| Crystal | Symmetry | Method | Result |
|---|---|---|---|
| Cs3PSe4 | Pnma | r2SCAN+rVV10 | dE_g/dP 73.4 meV/GPa; calculated band gap volume deformation potential -1.23 eV; calculated rate of change of the minimum vertical gap with the natural logarithm of volume -1.42 eV; bulk modulus under hydrostatic loading 16.7 GPa |
| rhombohedral Mn1 Ni1 O8 P2 | R3 | r2SCAN+U | effective density of states in the valence band at 300 K 1.1e+21 per cm³; valence-band separation Ev1 − Ev2 within the VBM spin channel 0.00 eV; energy separation between the spin-up and spin-down valence-band maxima 0.05 eV |